Calculated properties

With transition-state theory on PBEsol with r2SCAN+rVV10's prefactor, we obtain for a Ni adatom on Cu(110) (remark: the same calculation in r2SCAN+rVV10 missed its lab check on barriers; the prefactor is assumed, and may be tenfold off) a Γex per path for adatom exchange with a surface atom at 25 °C of 2.2e+06 s⁻¹, a Γex per path for adatom exchange with a surface atom at 100 °C of 3.7e+07 s⁻¹, a Γex per path for adatom exchange with a surface atom at 250 °C of 9.1e+08 s⁻¹ and a Γex per path for adatom exchange with a surface atom at 400 °C of 5.4e+09 s⁻¹.

With transition-state theory on r2SCAN+rVV10, we obtain for a lone Ta atom adsorbed on Al(111) with both in-plane lattice constants expanded by 1.5% (remark: not checked against measurements; the adatom is metastable, as it's lower once it enters or rearranges the surface; the prefactor is assumed, and may be tenfold off) a Γex per path for adatom exchange with a surface atom at 25 °C of 7.8e+08 s⁻¹, a Γex per path for adatom exchange with a surface atom at 100 °C of 3.8e+09 s⁻¹, a Γex per path for adatom exchange with a surface atom at 250 °C of 2.4e+10 s⁻¹ and a Γex per path for adatom exchange with a surface atom at 400 °C of 6.5e+10 s⁻¹.

With transition-state theory on RPBE with r2SCAN+rVV10's prefactor, we obtain for a Mg adatom on Au(100) (remark: the same calculation in r2SCAN+rVV10 missed its lab check on barriers; the prefactor is assumed, and may be tenfold off; only a scale, as the barrier is under 3 kT) a Γex per path for adatom exchange with a surface atom at 250 °C of 4.7e+11 s⁻¹ and a Γex per path for adatom exchange with a surface atom at 400 °C of 8.3e+11 s⁻¹.

With transition-state theory on RPBE with r2SCAN+rVV10's prefactor, we obtain for a single Co adatom on one layer of pseudomorphic Au on Ru(0001) (remark: not checked against measurements; the added element's arrangement is assumed; the prefactor is assumed, and may be tenfold off) a Γex per path for adatom exchange with a surface atom at 25 °C of 42000 s⁻¹ and a Γex per path for adatom exchange with a surface atom at 100 °C of 1.5e+06 s⁻¹.

Calculations on a Pt adatom on Mo(100) with transition-state theory on RPBE with PBEsol's prefactor (remark: the same calculation in r2SCAN+rVV10 missed its lab check on barriers; probably depends on the cell's size; the prefactor is assumed, and may be tenfold off) yield a Γex per path for adatom exchange with a surface atom at 25 °C of 0.00016 s⁻¹, a Γex per path for adatom exchange with a surface atom at 100 °C of 0.28 s⁻¹, a Γex per path for adatom exchange with a surface atom at 250 °C of 1400 s⁻¹ and a Γex per path for adatom exchange with a surface atom at 400 °C of 160000 s⁻¹.